Compound; System; Method; Lowest OH Hirshfeld group charge [e]; Most positive Hirshfeld fragment charge of any OH unit [e]; Lowest CH₂ Hirshfeld group charge [e]; Most positive Hirshfeld fragment charge of any CH₂ unit [e]
gaseous HOCH2CH2OH; name: ethylene glycol; ωB97X-D3(BJ); -0.08; -0.06; 0.06; 0.08